First-principles data

When a Ga atom (bonded to 5 O; 3.37 Å from the defect) at an O vacancy holding one H (charge -1; as H on metal; the missing O was bonded to 1 In and 2 Ga; nearest metals Ga at 1.7 Å, In at 1.9 Å, Ga at 2.1 Å, Ga at 3.1 Å and Ga at 3.6 Å) in amorphous InGaO_x (In/Ga = 1/5) is calculated with r2SCAN meta-GGA (remark: not checked against measurements; a learned potential made the glass; metals trap two of the electrons, and in HSE06 such forms are almost never as stable as charge +1; without the cell's charged background, about 0.2 eV higher per unit of positive charge; with the core hole its sign may differ), the initial-state Ga 1s binding energy relative to the average for gallium in the defect-free film is -0.01 eV and the change in the atom's initial-state Ga 1s binding energy on introducing the defect is 0.09 eV.
We ran r2SCAN meta-GGA on a Ga atom (bonded to 4 O; 3.16 Å from the defect) at an O vacancy holding two H (charge +2; as one H on metal and a hydroxyl; the missing O was bonded to 1 In, 1 Ga and 2 Zn; nearest metals Zn at 1.9 Å, Zn at 2.0 Å, Ga at 2.2 Å, In at 2.4 Å and Ga at 3.5 Å) in amorphous In-Ga-Zn oxide (In:Ga:Zn = 1:4:1) (remark: not checked against measurements; a learned potential made the glass; the structure isn't a minimum in HSE06; without the cell's charged background, about 0.2 eV higher per unit of positive charge; with the core hole its sign may differ) and found that its initial-state Ga 1s binding energy relative to the average for gallium in the defect-free film is -0.05 eV and its change in the atom's initial-state Ga 1s binding energy on introducing the defect is -0.03 eV.
When a Ga atom (bonded to 4 O; 3.79 Å from the defect) at an O vacancy (charge +2; the missing O was bonded to 2 Ga and 1 Zn; nearest metals Zn at 2.2 Å, Ga at 2.7 Å, Ga at 3.3 Å, Ga at 3.5 Å and Zn at 3.5 Å) in amorphous Ga-Zn oxide (Ga:Zn = 2:1) is calculated with r2SCAN meta-GGA (remark: not checked against measurements; a learned potential made the glass; without the cell's charged background, about 0.2 eV higher per unit of positive charge; with the core hole its sign may differ), the initial-state Ga 1s binding energy relative to the average for gallium in the defect-free film is 0.07 eV and the change in the atom's initial-state Ga 1s binding energy on introducing the defect is 0.45 eV.
When a Ga atom (with a share of the trapped electrons; neighbours O at 1.83, 1.90 and 1.95 Å; nearest metal Ga at 2.43 Å; 3.82 Å from the defect) at interstitial H (charge -1; as a hydroxyl; nearest metals Ga at 2.4 Å, Ga at 2.5 Å, Ga at 2.8 Å, Ga at 3.0 Å and Ga at 3.2 Å) in amorphous GaZnO_x (Ga/Zn = 5/1) is calculated with r2SCAN meta-GGA (remark: not checked against measurements; a learned potential made the glass; metals trap two of the electrons; includes a lasting rearrangement of the glass; without the cell's charged background, about 0.2 eV higher per unit of positive charge; with the core hole its sign may differ), the initial-state Ga 1s binding energy relative to the average for gallium in the defect-free film is -0.64 eV and the change in the atom's initial-state Ga 1s binding energy on introducing the defect is -0.30 eV.